Formula	Space group	Case	Theory	Remark	γ_surf [J m⁻²]
Ti2Co2AlSi	P21/m	(101) surface	r²SCAN	-	1.86
orthorhombic strontium stannate	Pnma, orthorhombic	(001) slab	r²SCAN	-	1.33
LaNi₄Rh	Cmmm, orthorhombic	(041) slab	r²SCAN	-	1.85
La₂NS	I4/mcm, tetragonal	(310) slab	r²SCAN	perhaps lowered by a distortion	0.34
Y₆Ni₂₃	Fm-3m, cubic	(110) slab	r²SCAN	-	1.84
DyIn₃O₆	I2₁2₁2₁, orthorhombic	(010) slab	r²SCAN	-	2.12
SrRh₂Bi₂	P4/nmm, tetragonal	(102) slab	r²SCAN+rVV10	-	0.95
Pb₃As₂S₈	R-3c, rhombohedral	(10-14) slab	r²SCAN	-	0.23
Sr₃Zr₂O₆	Cmc2₁, orthorhombic	(311) slab	r²SCAN	may be polar	0.90
TaFeSn	F-43m, cubic	(110) slab	r²SCAN	-	2.00
LaRh₂P₂	P4/nmm, tetragonal	(201) slab	r²SCAN	-	1.03
Ta₃W	Immm, orthorhombic	(112) slab	r²SCAN	-	2.81